LDA predicts that MnFePtNi (Pmmm) (+3% axial strain along [100] at fixed cross-section) has a mean density of states in a window of roughly ±0.2 eV centred on EF of 1.261 states/eV per atom, a spin polarization around the Fermi energy of -20.39 % and a max. atomic spin moment ms of 3.088 Bohr magnetons.
CHGNet 0.3.0+D3(BJ) (machine-learned potential) gives zinc-blende InSb (+0.8% axial strain in the [111] direction) an energy relative to the unstrained structure of -0.036 meV atom⁻¹ and a stress along the uniaxial loading direction (positive for tension) of -0.042 GPa.